Computed values

Compound  Space group  Case  Functional  Shear modulus G [GPa]  Modulus of elasticity in tension [GPa]
LaThPSe3  #11  -  r2SCAN+rVV10  44  113
V4Ru3Ge  #229  -  r2SCAN meta-GGA  91  239
YNi2Ge2  I4/mmm  no spin  GGA-PBE  49  129
ScTiBe2Si2  #164  -  r2SCAN meta-GGA  95  226